First-principles data

Task: estimate the vdW-DF3-opt2 result for a (100) surface slab of RbCaSb (about 11 Å thick, with Mg for the outermost Ca).
Answer: computed lowest direct band-gap energy E_dir 0.947 eV

Task: estimate the DFT (r2SCAN) result for Mn3Ge2 [R-3m].
Answer: lattice parameter along the a axis 5.174 Å, unit cell dimension c 19.18 Å, ρ 6.948 g/cm³, average nearest-neighbor distance ⟨dNN⟩ 2.511 Å and mean interatomic distance between germanium and its 6 nearest neighbouring atoms 2.554 Å

Q: What does PET-OMat-S (machine-learned potential) give for Pd3Ni3GeSi2 [P-62m]?
A: The elastic stiffness coefficient c44 is 83.68 GPa, the isotropic Poisson ratio (VRH) is 0.361, the isotropic aggregate VP is 5.265 km/s, the speed of sound (shear waves, polycrystal) is 2.455 km/s and the Debye temperature (elastic) is 349.3 K.

Task: estimate the BEEF-vdW result for neutral Te on the Se site in Bi3Te2Se [P-3m1] (36-atom cell, from the pure elements) (remark: doubtful: it includes the strain energy of another functional's geometry).
Answer: defect formation energy 0.57 eV